formula, symmetry, case, theory, remark, result
ScTaCr4, F-43m, "neutral V_Cr, supercell of 24 atoms", mBEEF, -, density of states within about 0.4 eV of the Fermi level 0.926 states/eV per atom
CoPt4Ni, P4/mmm, -, DFT (r2SCAN), -, transverse speed of sound in a polycrystal 2.360 km/s; elastic Debye temperature 326.9 K
Sc2Zn2O5, P-3m1, "neutral V_Zn, vs. pure elements, 36 atoms/cell", DFT (r2SCAN), -, defect formation energy 5.37 eV
YHBrI, R3m, "two-dimensional (2D) nanosheet, 3 monolayers", HSE06+D3, doubtful, electron affinity 2.91 eV
Cu2ZnSiSe2Te2, Fmm2, "neutral Zn vacancy, 32-atom cell, from the pure elements", hybrid DFT (HSE06), doubtful: it includes the strain energy of another functional's geometry, defect formation energy 1.92 eV
In6AlP5Sb2, P1, -, GW (G0W0 from r2SCAN), -, theoretical widest gap near the Fermi level 0.824 eV; theoretical gap between filled and empty levels 0.824 eV
BaNiSb, P213, -, DFT (PBEsol), -, bulk modulus 59 GPa
Y3Co2, -, "(0001) film, about 12 Å thick, with La for the outermost Y", DFT (r2SCAN), -, density of states within about 0.2 eV of the Fermi level 0.549 states/eV per atom
MgAl11N8As4, P3m1, distant dopant pair, OFR2, -, density of states within about 0.4 eV of the Fermi level 0.078 states/eV per atom
Al6P3As2Sb, Cm, -, hybrid DFT (HSE06), -, lattice constant a 13.28 Å; lattice constant b 4.000 Å; lattice constant c 11.31 Å
LiH2N, -, "Ni_Li in a sheet, doped with 8.33% nickel", hybrid DFT (HSE06), doubtful, ionization energy 4.74 eV
CdAt2, C2/m, -, rVV10, -, lattice constant a 7.653 Å; lattice constant b 4.426 Å; lattice constant c 7.493 Å
CsC2N5, C2/c, "(001) surface, 6.0 Å film", DFT (PBEsol), -, theoretical smallest direct gap 4.437 eV
LaY3Cu4S4Te4, P1, -, DFT (r2SCAN), -, transverse speed of sound in a polycrystal 2.263 km/s; elastic Debye temperature 267.5 K
KNaTeBr6(11-20) surface, P312, film thickness 11.0 Å, HISS, -, theoretical smallest direct gap 2.233 eV
Rh2ZnIn5, P42/m, "neutral C interstitial, 32-atom cell, from the pure elements", BEEF-vdW, doubtful: it includes the strain energy of another functional's geometry, defect formation energy 3.14 eV
MnZrO3, R3c, "neutral Zr-on-Mn antisite, 40-atom cell, from the pure elements", optB88-vdW, doubtful: it includes the strain energy of another functional's geometry, defect formation energy -1.58 eV
Y3Cu4Zn2, C2/m, "(110) surface, 11.6 Å film", BEEF-vdW, doubtful: it includes the strain energy of another functional's geometry, surface energy 1.23 J/m2
ordered Mg1.5Zn0.5GeO4, R-3m, -, GAM, -, mean electronic relative permittivity 3.449; long-wavelength refractive index (mean over directions) 1.857; birefringence (extraordinary less ordinary index) -0.031
Mg4NiCu, P4/mcc, -, DFT (r2SCAN), -, volume 17.3 Å³/atom
Rh2Pd7, P-31m, -, DFT (PBEsol), -, bulk modulus 223 GPa
Ba2MgAsSb(100) surface, Cmc21, film thickness 9.5 Å, SG4, doubtful: it includes the strain energy of another functional's geometry, surface energy 0.69 J/m2
CdZn3Te4, R3m, "(11-20) surface, 8.7 Å film", HISS, -, theoretical smallest direct gap 2.837 eV
KBaCoH6, F-43m, "neutral H interstitial, 36-atom cell", hybrid DFT (HSE06), -, theoretical widest gap near the Fermi level 2.156 eV; theoretical gap between filled and empty levels 1.258 eV; net spin moment of the cell 1 μB; largest spin moment on one atom 0.786 μB